DFT results

crystal  space group  case  theory  remark  result
GaBAl2As2Sb2(010)  Cm  10.0 Å film  DFT (LDA)  doubtful: it includes the strain energy of another functional's geometry  surface energy 0.73 J/m2
FeB-type HfSi  Pnma  (001) surface, 10.3 Å film  DFT (LDA)  -  work function 4.27 eV
TaNbN  P31m  -  WC  -  density of states within about 0.4 eV of the Fermi level 0.408 states/eV per atom
Pd3Ru2PtSi3  Amm2  -  DFT-PBEsol  -  mean distance from Pt to its 4 nearest neighbours 2.451 Å
wurtzite InN  P63mc  C substituting for N, 12.5% C  DFT (r2SCAN)  doubtful: the moment doesn't fit the electron count, so bands are partly filled on this k-mesh  net spin moment of the cell 0.638 μB; largest spin moment on one atom 0.175 μB
Pt3Pd2(001)  C2/m  4.4 Å film  EAM (force field)  -  surface energy 2.09 J/m2
trigonal Te  P3121  (10-11) surface, 8.4 Å film  TPSS  doubtful: it includes the strain energy of another functional's geometry  surface energy 0.46 J/m2
Co4GeSi3  R3  neutral Si vacancy, 32-atom cell  DFT (r2SCAN)  -  mean outward shift of the defect site's first shell of neighbours -0.015 Å; largest shift of a host atom 0.115 Å